When monoclinic TiWO₄ (titanium tungsten oxide) (Pc, monoclinic) is calculated with GGA-PBEsol, the density of states within about 0.4 eV of the Fermi energy is 0.457 states/eV per atom.
We ran LDA on orthorhombic RhCu₃ intermetallic (Cmmm, orthorhombic) and found that its density of states within about 0.4 eV of the Fermi energy is 0.669 states/eV per atom.
We ran GGA-PBEsol on carbon on the nitrogen site (CN) (site 1 of 2) in orthorhombic HfZr₂N₃ (hafnium zirconium nitride) (Immm, orthorhombic) (6.67% C) (remark: doubtful: the k-mesh, or the interpolation on it, may be too coarse) and found that its density of states within about 0.4 eV of the Fermi energy is 0.317 states/eV per atom.
We ran r²SCAN on rhombohedral ZrTiN₂ (zirconium titanium nitride) (R3̄m, rhombohedral) and found that its density of states within about 0.4 eV of the Fermi energy is 0.350 states/eV per atom.